First-principles data

We ran GW (G₀W₀@PBE) on ScIn2GaO6 (R3) (+2% uniaxial strain along [1-100]) and found that its calculated band-gap energy is 3.76 eV.
We ran SevenNet-0 (machine-learned potential) on Si3Sb4 (Fd-3m) and found that its formation enthalpy is 0.34 eV/atom.
When gallium phosphide (P6_3/mmc) is calculated with r2SCAN+rVV10, the Hill shear modulus is 19.55 GPa, the Young's modulus (Voigt–Reuss–Hill average) is 50.93 GPa, the c11 is 206.1 GPa, the c12 is 97.71 GPa and the c13 is 1.39 GPa. Experiment gives GaP (F-43m) a shear modulus of 56.5 GPa and a Young's modulus of 142 GPa.
We ran DFT-r2SCAN on BaCdMn2O6 (P-6m2) and found that its max. atomic spin moment ms is 2.840 Bohr magnetons.
When ZnScAlO4 (R3m) is calculated with MACE-MPA-0+D3(BJ) (machine-learned potential), the formation enthalpy is -2.67 eV/atom.
When MoSeTe (P-6m2) is calculated with DFT (LDA), the bulk modulus is 51 GPa.
When ThFe4Al8 (I4/mmm) (+0.75% uniaxial strain along [110]) is calculated with MACE-MPA-0 (machine-learned potential), the strain-induced change in total energy is 0.418 meV per atom and the longitudinal stress in uniaxial tension (+) or compression (−) is 1.193 GPa.
When Ge8SSe3Te4 (Pm) (+0.8% uniaxial strain along [010]) is calculated with HSE06@PBE, the calculated direct gap Eg,dir is 0.724 eV.